Formula  Theory  Energy from the start [eV]
defect of charge −1 in silicon comprising 3 added B, 1 added Ga and 3 missing Si (geometry 985333)  Ours   (PBEsol)  0.04